Calculations on a titanium-on-hafnium substitution neighboring the nitrogen interstitial (Ti_Hf–N_i) in monoclinic hafnium oxide (charge 0, spin 1/2, about C1 symmetry, nucleus: Ti with 7 O at 1.94 to 2.54 Å and 1 N at 2.04 Å, part of the defect, 2.04 Å from the atom with the most spin) with HSE06 (remark: transition-metal guests' couplings missed their lab check; this charge is never the stable one; the orbital term is left out, and may be large) yield a dipolar hyperfine constant T for ⁴⁷Ti (A∥ = a_iso + 2T) of -0.44 MHz.
Calculations on Ga on Ti's site next to a vacancy of O in rutile TiO2 (P42/mnm) (charge 0, spin 1/2, about C1 symmetry, nucleus: Ti with 6 O at 2.00 to 2.02 Å, with the most spin) with PBEsol on HSE06 geometries (remark: hardly checked against measurements for such a metal; the defect's images may have set the spin's place; the orbital term is left out, and may be large) yield a dipolar hyperfine constant T for ⁴⁷Ti (A∥ = a_iso + 2T) of 6.43 MHz.
With DD-PBE0 on HSE06 geometries, we obtain for a sulfur-on-carbon substitution neighboring a titanium-on-silicon substitution (S_C–Ti_Si) in 4H-silicon carbide (4H polytype, charge +1, spin 1/2, on the quasi-cubic site of C and the quasi-cubic site of Si, about Cs symmetry, nucleus: Ti with 4 C at 1.97 to 2.40 Å, 1 S at 2.39 Å and 1 Si at 2.64 Å, part of the defect and with the most spin) (remark: transition-metal guests' couplings missed their lab check; not fully relaxed; the orbital term is left out, and may be large) a dipolar hyperfine constant T for ⁴⁷Ti (A∥ = a_iso + 2T) of 11.0 MHz.
With r2SCAN on HSE06 geometries, we obtain for a titanium-on-magnesium substitution neighboring a magnesium monovacancy (Ti_Mg–V_Mg) in magnesium oxide (MgO) (charge -1, spin 1/2, about Cs symmetry, nucleus: Ti with 6 O at 1.95 to 2.17 Å, part of the defect and with the most spin) (remark: transition-metal guests' couplings missed their lab check; the orbital term is left out, and may be large; in a test radical the isotropic part was over 25% off the all-electron value) a dipolar hyperfine constant T for ⁴⁷Ti (A∥ = a_iso + 2T) of 16.3 MHz.